{"compound": "hexagonal La₂PtSe", "space_group": "No. 194", "system": "(112̄0) surface plane, 6.2 Å film", "method": "PET-OMAD-S (machine-learned potential)", "surface energy [J m-2]": 0.82}
{"compound": "monoclinic Ba₄AuAg₂", "space_group": "No. 12", "system": "(010) surface plane, 12.0 Å film", "method": "PET-OMAD-S (machine-learned potential)", "surface energy [J m-2]": 0.39}